Computed values

Q: What does r²SCAN give for layered hexagonal (held flat) Al0.67Sc0.33N with Ca on 8.33% of the cation sites and Hf on 8.33% of the cation sites (stress-free, one quasi-random Al24Sc16Hf4Ca4N48 cell) (remark: not checked against measurements)?
A: The a-axis lattice parameter is 3.528 Å and the unit-cell parameter c is 4.407 Å.

Q: What does DD-PBE0 on HSE06 geometries give for an Ir_Ga center in GaN (charge -1, spin 3/2, about C3v symmetry, nucleus: Ir with 4 N at 2.11 to 2.14 Å, part of the defect and with the most spin) (remark: transition-metal guests' couplings missed their lab check; much of the isotropic part may be the PAW potential's error; the PAW potential made test molecules' isotropic parts too large; the orbital term is left out, and may be large; the isotropic part lacks core polarization)?
A: The Fermi contact hyperfine coupling of ¹⁹³Ir is -63.6 MHz.

Q: What does r²SCAN+rVV10 give for a zero-bias junction of w-ZnO(0001) with N-terminated TiN(111) on both sides (8 cation planes thick, rock-salt TiN strained to fit the film, single domain, planes counted from the interface that the polarization points away from) (remark: not checked against measurements; an electrode reconstructed; an interface reacted)?
A: The layer-resolved density of states at E_F for cation layer 1 is 0.0020 per eV per cation, the layer-resolved density of states at E_F for cation layer 2 is 0.00011 per eV per cation, the layer-resolved density of states at E_F for cation layer 3 is 2.6e-05 per eV per cation, the layer-resolved density of states at E_F for cation layer 4 is 1.7e-05 per eV per cation, the layer-resolved density of states at E_F for cation layer 5 is 4.6e-05 per eV per cation and the layer-resolved density of states at E_F for cation layer 6 is 0.00020 per eV per cation.

Q: What does DD-RSH-CAM give for an Ir_Ga center in Ga7AlAs8 in F-43m, no. 216 (an ordered alloy, on the 4a site with 4 As neighbours at a mean 2.46 Å)?
A: The nearest-neighbour distance d_NN of Ir (neighbour: As), charge -1 is 2.35 Å, the magnitude of the Ir displacement from its lattice site for defect charge -1 is 0.15 Å, the nearest-neighbour distance d_NN of Ir (neighbour: As), charge -2 is 2.38 Å and the magnitude of the Ir displacement from its lattice site for defect charge -2 is 0.16 Å.